- low-density a-InGaZnO4 model with ρ = 4.75 g·cm⁻³, In atom (bonded to 6 O; to 4 O without the defect; 2.63 Å from the defect) at interstitial H (charge +1; as a hydroxyl; nearest metals Zn at 2.6 Å, In at 2.6 Å, In at 2.7 Å, Ga at 3.3 Å and Ga at 3.6 Å): r²SCAN (remark: such values missed their lab check, which had only other elements; a learned potential made the glass; includes a lasting rearrangement of the glass) quadrupole coupling C_Q of ¹¹⁵In -161 MHz, field-gradient asymmetry η 0.41